Calculated properties

rev-vdW-DF2 predicts that the dissociation of adsorbed SiH₂Cl₂ into adsorbed SiH₂Cl and adsorbed Cl on the Si-terminated (011) surface of IrSi (b < a < c setting) precovered with 7.6 Si per nm² (in-plane cell area 1.57 nm²) (remark: this method missed its lab check on clean surfaces' barriers; the surface itself rearranges) has a reverse reaction barrier with respect to separately adsorbed products of 1.38 eV.
RPBE//rev-vdW-DF2 predicts that the reaction Si2H6* → 2 SiH3* on Co/Si-terminated CoSi(100) precovered with 13.7 Si per nm² (in-plane cell area 1.17 nm²) has a reverse reaction barrier with respect to separately adsorbed products of 2.71 eV and a TS energy vs. gas-phase reactant of 1.41 eV.
rev-vdW-DF2 gives SiH₂I₂* dissociating to SiHI₂* + H* on Ni/Si-terminated NiSi(111) at 1.3 iPr-amd/nm² (1.54 nm² cell, iPr-amd: N,N'-diisopropylacetamidinate) (remark: this method missed its lab check on clean surfaces' barriers) a reverse reaction barrier with respect to separately adsorbed products of 1.29 eV.
rev-vdW-DF2 predicts that the decomposition of surface-bound MoO₂I₂ to surface-bound MoO₂I and I on Mo(110) with 8.9 coadsorbed C atoms per nm² (in-plane cell area 1.12 nm²) (remark: this method missed its lab check on clean surfaces' barriers; the surface itself rearranges; the layer rearranges into a higher form than its reference, and a lower one may exist; the layer has a lower arrangement that the search missed; may include a further rebuilding of the surface) has a reverse reaction barrier with respect to separately adsorbed products of 0.55 eV.
optB88-vdW//rev-vdW-DF2 predicts that CH₃CH₂I(ads) → CH₃CHI(ads) + H(ads) on Ru(0001) at a PhEt precoverage of 1.3 nm⁻² (1.59 nm² cell, PhEt: ethylbenzene) (remark: the same calculation in rev-vdW-DF2 missed its lab check on clean surfaces' barriers; an adsorbed state may be short-lived; further bonds break past the saddle; the top lies below the separated reactants or products) has a reverse reaction barrier with respect to separately adsorbed products of -0.44 eV.
RPBE//rev-vdW-DF2 predicts that SiHCl₃* dissociation to SiHCl₂* + Cl* on the (112) face of Si-terminated tetragonal WSi₂ carrying 4.8 CH₃ per nm² (in-plane cell area 1.24 nm²) (remark: the surface itself rearranges; the layer rearranges into a higher form than its reference, and a lower one may exist; the barrier may be too high, as the path starts above the reactants' lowest state) has a reverse reaction barrier with respect to separately adsorbed products of 0.89 eV.
r2SCAN+rVV10//rev-vdW-DF2 gives the reaction CH3CH2I* → CH2CH2I* + H* on Rh(111) precovered with 1.9 acac per nm² (1.57 nm² cell, acac: acetylacetonate) (remark: the same calculation in rev-vdW-DF2 missed its lab check on clean surfaces' barriers; an adsorbed state may be short-lived; the slab's lower magnetic state isn't used) a reverse reaction barrier with respect to separately adsorbed products of 0.74 eV.